DFT results

GGA-PBE gives a freestanding sheet of WMoS2Se2 a formation enthalpy of -0.74 eV/atom. r²SCAN gives La2ScAlO6 (space group P4/mmm) (under 4 GPa) a V/N of 11.9 A^3/atom.